1. gaseous LaCp2(SiH3)⁺, doublet, rearranged, cation of: bis(cyclopentadienyl)(silyl)lanthanum: ωB97X-D3(BJ) Hirshfeld charge on the La atom 0.77 e, Hirshfeld spin population on the La atom 0.14